DFT results

* tetragonal perovskite O3PbTi, (100) biaxial strain, ε = +1.2%: GW (G0W0 from PBE) (remark: doubtful: the step to a band edge, which was taken from another method's bands, may not hold here) computed energy band gap 3.61 eV